Compound  Space group  Case  Method  Result  expt.
tetragonal RaAgPoF(100)  P4/nmm  7.0 Å slab  GGA-PBEsol  valence band maximum below the vacuum level 3.19 eV  -
FeCoGa  I4mm  (100) surface, 7.1 Å film  HSE06 hybrid DFT  computed energy gap 0.00 eV  -
tetragonal W2Rh3Zn  P4/mmm  -  HSE06 hybrid DFT  density of states within about 0.4 eV of the Fermi energy 0.440 states/eV per atom  -
Nb2IrAl3  -  (10-10) film, approximately 9 Å thick, indexed in the ordered unit cell, with Cu on the outermost Al sites  r2SCAN meta-GGA  density of states within about 0.2 eV of the Fermi energy 0.441 states/eV per atom  -
MgPtCuIn  F-43m  (110) surface, 4.5 Å film  DFT-LDA  E_vac − E_F 3.73 eV  -
3R-AgInO2  -  -  SCAN+rVV10  computed largest spacing between adjacent energy levels near the Fermi level 0.633 eV; computed HOMO-LUMO gap 0.633 eV  band gap 2.0 eV
LaCoNiP2  -  (100) film, around 8 Å in thickness  BLYP  computed energy gap 0.00 eV  -
tetragonal Hf5Rh4Cu(110)  P4/mmm  4.6 Å slab  HISS  computed energy gap 0.00 eV  -
tetragonal IrCuAl6  P4/mmm  substitutional Co on the Cu site, site fraction 1/4  r2SCAN meta-GGA  energy of substitution -0.63 eV  -
triclinic Si6CGe5  P1  neutral Ge vacancy (site 3 of 3), periodic cell with 36 atoms  r2SCAN meta-GGA  computed HOMO-LUMO gap 0.000 eV  -
tetragonal Zn5S2Te3  I-4m2  -  HSE06 hybrid DFT  ΔH_f -0.71 eV/atom  -
Fe  -  (0001) film, roughly 8 Å in thickness, outermost Fe sites occupied by Ni  r2SCAN meta-GGA  E_vac − E_F 4.82 eV  -